| crystal | case | theory | remark | shortest Co-Si bond length between adsorbate and surface [angstrom] | shortest Co-N bond length between adsorbate and surface [angstrom] | shortest C-Si bond length between adsorbate and surface [angstrom] | shortest O-Si bond length between adsorbate and surface [angstrom] | shortest C-N bond length between adsorbate and surface [angstrom] | largest change in Co–C bond distance upon adsorption [angstrom] |
|---|---|---|---|---|---|---|---|---|---|
| dicobalt hexacarbonyl tert-butylacetylene adsorbed on bare β-Si3N4(0001) | adsorbed without dissociation, 0.67/nm² | r²SCAN+rVV10 | partly dissociated, with a bond stretched by over 18%; the surface is metastable, as it has a lower form; at best metastable, as a reacted form is lower in r2SCAN+rVV10; a bond of the surface opens | 2.22 | 2.14 | 1.80 | 1.65 | 1.29 | 2.752 |